1. V3Cu [Pm-3m]: GGA-PBEsol density of states within about 0.2 eV of the Fermi level 1.594 states/eV per atom, mean Fermi velocity 2.394 10⁵ m/s
2. 1T-PdSe2, uniaxial strain ε = +2.4% along [0001]: WC density of states within about 0.2 eV of the Fermi level 0.407 states/eV per atom, mean Fermi velocity 4.839 10⁵ m/s
3. Ga2AsTe [P63/mmc]: GGA-PBEsol (remark: doubtful) density of states within about 0.2 eV of the Fermi level 0.390 states/eV per atom
4. PtW3 [Pm-3n, cubic], (001)-plane biaxial strain: -1%: TM density of states within about 0.2 eV of the Fermi level 0.873 states/eV per atom, energy relative to the unstrained cell 7.125 meV/atom, mean in-plane stress, positive in tension -7.374 GPa
5. Co4NiTa [F-43m, cubic]: HSE (remark: doubtful: the run may have ended in a false, metastable or unconverged electronic or spin state) density of states within about 0.2 eV of the Fermi level 0.617 states/eV per atom, spin polarisation near the Fermi level -62.03 %, largest spin moment on one atom 2.098 μB
6. Al3CuIr3 [R3m, rhombohedral], at the lattice parameters of Ni3CuAl3: GGA-PBEsol density of states within about 0.2 eV of the Fermi level 0.555 states/eV per atom
7. γ-MnS, 4.5 GPa: WC (remark: not the ground state) density of states within about 0.2 eV of the Fermi level 0.874 states/eV per atom, mean Fermi velocity 2.455 10⁵ m/s, spin polarisation near the Fermi level -36.48 %
8. Hf2TiSe3Te3 [P3m1]: r2SCAN+rVV10 (remark: doubtful: the average over energy may be far from the value at the Fermi level itself, and can even change the other way) density of states within about 0.2 eV of the Fermi level 0.218 states/eV per atom
9. Ta7In [Cmmm], at 9 GPa: MGGAC density of states within about 0.2 eV of the Fermi level 0.721 states/eV per atom
10. NbV2P [Cmcm]: GGA-PBEsol density of states within about 0.2 eV of the Fermi level 0.621 states/eV per atom
11. AuMgSb [F-43m, cubic], (001)-plane biaxial strain: -2%: TM density of states within about 0.2 eV of the Fermi level 0.163 states/eV per atom, mean Fermi velocity 6.470 10⁵ m/s, energy relative to the unstrained cell 4.525 meV/atom, mean in-plane stress, positive in tension -1.677 GPa
12. Tl2Se [P-3m1], on the lattice of In2Se: optPBE-vdW density of states within about 0.2 eV of the Fermi level 0.092 states/eV per atom